formula  system  functional  remark  result
amorphous In-Ga-Zn-O (In:Ga:Zn = 2:1:1)  In atom (with a share of the trapped electrons; neighbours O at 2.17, 2.18, 2.20, 2.37 and 2.37 Å; nearest metal In at 2.86 Å; 2.74 Å from the defect) at interstitial H (charge -1; as a hydroxyl; nearest metals Zn at 2.6 Å, Ga at 2.7 Å, In at 2.7 Å, In at 2.7 Å and Zn at 3.1 Å)  HSE06 ΔSCF on r²SCAN geometries  not checked against measurements; a learned potential made the glass; it may ionize in a larger cell; metals trap two of the electrons, and in HSE06 such forms are almost never as stable as charge +1; without the cell's charged background, about 0.2 eV higher per unit of positive charge  core-electron binding energy shift ΔCEBE of In 3d from the In mean in the defect-free film -0.37 eV
amorphous In-Ga-Zn oxide (In:Ga:Zn = 5:1:6)  random atom, defect-free  HSE06 ΔSCF on r²SCAN geometries  not checked against measurements; a learned potential made the glass  In 3d core-level shift (CLS) averaged over 14 sites and referenced to the mean In binding energy in the defect-free film -0.06 eV; In 3d core-level shift (CLS) from the mean In 3d BE of the defect-free film, minimum across 14 sites -0.38 eV; maximum ΔEB(In 3d) over 14 sites, referenced to the mean for In in the defect-free film 0.18 eV; site-to-site variation (1σ) in the In 3d core-level shift across 14 sites 0.17 eV; avg. ΔBE(In 3d) (6 sites bonded to 5 O, vs. mean In BE of the defect-free film) -0.04 eV; avg. ΔBE(In 3d) (8 sites bonded to 6 O, vs. mean In BE of the defect-free film) -0.08 eV
InGaZnO4 with an amorphous structure  In atom (with a share of the trapped electrons; neighbours O at 2.07, 2.22 and 2.28 Å; nearest metal Zn at 3.05 Å; 2.08 Å from the defect) at an O vacancy holding one H (charge -1; as H on metal; the missing O was bonded to 3 In and 1 Zn; nearest metals In at 2.1 Å, In at 2.1 Å, In at 2.4 Å, Zn at 2.4 Å and Zn at 3.0 Å)  r²SCAN ΔSCF  not checked against measurements; a learned potential made the glass; it may ionize in a larger cell; metals trap two of the electrons, and in HSE06 such forms are almost never as stable as charge +1; without the cell's charged background, about 0.2 eV higher per unit of positive charge  core-electron binding energy shift ΔCEBE of In 3d from the In mean in the defect-free film -1.17 eV
amorphous oxide of In and Ga in the atomic ratio 3:1  In atom (neighbours O at 2.11, 2.16, 2.16, 2.20, 2.20 and 2.24 Å; nearest metal In at 3.17 Å; 2.71 Å from the defect) at interstitial H (charge +1; as a hydroxyl; nearest metals In at 2.5 Å, In at 2.7 Å, In at 2.9 Å, In at 3.0 Å and In at 3.1 Å)  LAK ΔSCF on r²SCAN geometries  not checked against measurements; a learned potential made the glass; without the cell's charged background, about 0.2 eV higher per unit of positive charge  core-electron binding energy shift ΔCEBE of In 3d from the In mean in the defect-free film 0.38 eV